Simulation summary

Within DFT-r2SCAN, neutral $\mathrm{V_{Ga}}$ (site 2 of 3) in La$_2$Pd$_3$AuGa$_4$ (space group P$\bar{4}$m2) (30-atom supercell, referenced to the pure elements) is found to have an E$_f$ of 1.7 eV.